Simulation summary

According to r²SCAN, rutile hafnium dioxide has an energy relative to the Pca21 structure of 20.50 meV/atom.